Crystal	System	Theory	Remark	Mean bond length in cation layer 1 (counted from the surface, mean of both faces) [Å]	Mean bond length in cation layer 2 (counted from the surface, mean of both faces) [Å]	Mean bond length in cation layer 3 (counted from the surface, mean of both faces) [Å]
a free-standing (010) film of 5 cation layers cut from monoclinic (P21/c) Hf0.5Zr0.5O2	Hf and Zr in alternate planes, bare	r2SCAN+rVV10	not checked against measurements	2.085	2.134	2.130